DFT results

Q: What does r²SCAN+rVV10 give for the zirconium vanadium platinum selenide ZrVPt$_2$Se$_8$ (P2/m)?
A: The density of electronic states g(E) within roughly 0.4 eV on either side of the Fermi level is 0.335 states/eV per atom, the near-E$_F$ spin polarization is 39.67 % and the largest atomic spin magnetic moment is 1.530 μ_B.

In the lab, ZnGeN2 (Pna21) shows a band gap of 3.3 eV (approximate value).
Q: What does GGA-PBEsol give for zinc germanium dinitride (R3m)?
A: The computed energy gap is 0.00 eV.

Task: estimate the LDA result for Hf$_2$Sn$_3$S$_4$Se$_6$ (P3m1).
Answer: orientationally averaged effective hole mass (harmonic average) 0.263 m_0

Q: What does r²SCAN give for the magnesium scandium nitride Mg$_4$Sc$_2$N (I4/mmm)?
A: The computed energy gap is 0.00 eV.

Q: What does GGA-PBEsol give for the iron gallium germanide Fe$_8$GaGe$_2$ (Immm) (remark: doubtful: it relaxed to a cell whose proportions differ from the given one's by over 8%)?
A: The lowest zone-center optical phonon frequency (negative if imaginary) is 95.53 cm^-1.

Task: estimate the HISS result for H$_4$MnSb$_3$NS$_6$ (R3) (at the lattice parameters of H$_4$MnAs$_3$NS$_6$).
Answer: largest atomic spin magnetic moment 4.587 μ_B

Q: What does r²SCAN give for Pd$_6$AgAuZn$_4$ intermetallic (I4/mmm)?
A: The formation energy from the elements is -0.47 eV per atom.

Q: What does SCAN0 give for the strontium tungsten sulfide Sr$_3$WS$_6$ (C2/m)?
A: The computed min. direct gap is 1.940 eV.

Q: What does HSE give for Sr2HgAsSb (Cmc21)?
A: The formation energy from the elements is -0.97 eV per atom.

Q: What does r²SCAN give for the titanium manganese oxide TiMnO$_4$ (P2$_1$/c) (under biaxial strain of +2% in the (001) plane)?
A: The distance from Mn to its farthest first-shell neighbor is 1.945 Å and the (001) out-of-plane strain is -1.381 %.

Task: estimate the r²SCAN result for RhNi$_2$Cu$_2$Al$_5$ intermetallic (P4mm) (under biaxial strain of -0.5% in the (001) plane).
Answer: volume per atom 12.5 Å3/atom

Task: estimate the LDA result for the potassium iridium sulfide KIrS$_2$ (P$\bar{3}$m1).
Answer: static dielectric constant κ 10.7

Q: What does MACE-MPA-0 (machine-learned potential) give for As2O2Se (I4/mmm)?
A: The volume per atom is 14.8 Å3/atom.

Task: estimate the revTPSS result for IrPTe (P21/c).
Answer: orientationally averaged effective hole mass (harmonic average) 0.349 m_0

Task: estimate the LAK result for La2Sn2Ge (Cmcm).
Answer: density of electronic states g(E) within roughly 0.2 eV on either side of the Fermi level 0.644 states/eV per atom

Q: What does LDA (VWN) give for MgTi3Co4 (R-3m)?
A: The magnetic moment is 0.15 μB/atom.

Task: estimate the rev-vdW-DF2 result for the iron copper germanide Fe$_2$Cu$_3$Ge (P6$_3$/mmc).
Answer: magnetic moment 0.82 μB/atom

Q: What does GGA-PBEsol give for Ca$_3$Mn$_2$CoRu$_3$As$_6$ (F222) (at the lattice parameters of Ca$_3$Mn$_2$CoRu$_3$P$_6$)?
A: The density of electronic states g(E) within roughly 0.4 eV on either side of the Fermi level is 0.564 states/eV per atom, the near-E$_F$ spin polarization is -23.66 % and the largest atomic spin magnetic moment is 1.004 μ_B.

Q: What does GGA-PBEsol give for BaYMn2O6 (P4/mmm) (remark: without LO-TO splitting)?
A: The highest-frequency Γ mode without LO–TO splitting is 658 cm^-1.

Task: estimate the PBE0 result for C$_3$H$_8$ClNO$_4$ (P2$_1$/c) (pressure: 4 GPa).
Answer: computed min. direct gap 9.306 eV

Task: estimate the PET-OMAD-S (machine-learned potential) result for the strontium calcium bismuth selenide Sr$_2$Ca$_2$Bi$_2$Se (I4/mmm).
Answer: incompressibility 33 GPa

Task: estimate the rev-vdW-DF2 result for RbAu$_2$PSe$_4$ (I222) (under biaxial strain of +0.75% in the (001) plane).
Answer: electron effective mass 0.35 m_0

Q: What does rVV10 give for the magnesium zinc chloride MgZn$_2$Cl$_6$ (C2/m) (remark: doubtful)?
A: The orientationally averaged effective hole mass (harmonic average) is 1.505 m_0.

Q: What does HSE give for the cesium aluminum sulfide CsAlS$_2$ (C2/c) (-1.5% [010] uniaxial strain)?
A: The lattice parameter a is 7.688 Å, the length of lattice vector b is 12.26 Å, the lattice parameter c is 5.795 Å, the theoretical density is 2.938 g/cc, the average nearest-neighbor distance is 2.608 Å and the shortest bond length from Cs to its first coordination sphere is 3.674 Å.